DFT results

Crystal  Symmetry  Method  Bulk elastic modulus [GPa]
AlTi2O  P63/mmc  r2SCAN meta-GGA  167
Gd3ZnO  R-3m  r2SCAN meta-GGA  80
C2H12F6N6Ti  C2/m  rVV10  22
PbNiLuLi  F-43m  PET-OMat-S (machine-learned potential)  78